Computed values

Within LAK, Sr21Zn41Si3P40 (space group P3) is found to have a calculated band gap of 1.21 eV.
The (010) surface of TmTaO4 (space group P2/c) was studied in r²SCAN, where its surface energy equals 0.84 J/m².
Within r²SCAN, a neutral vanadium vacancy (Vac_V) in thallium pyrovanadate (Tl4V2O7) (space group P-3m1) (at the V-rich extreme) is found to have a formation energy of 11.13 eV.
a (221)-oriented Pt5Al3 surface (space group Cmmm) was studied in r²SCAN, where its work function equals 5.09 eV.